Computed values

compound	space group	theory	volume [A^3/atom]
BiCuRb2	Cmcm	HSEsol	36.9
Cs3CuF5	C2/c	r²SCAN	23.6